a-InGaZnO4 obtained at a quenching rate of 270 K ps⁻¹, O atom (bonded to 2 In, 1 Ga and 1 Zn at 1.86 to 2.30 Å), defect-free quenched configuration #5 by r2SCAN (remark: such values missed their lab check; a learned potential made the glass) → quadrupole coupling C_Q of ¹⁷O -2.00 MHz, field-gradient asymmetry η 0.60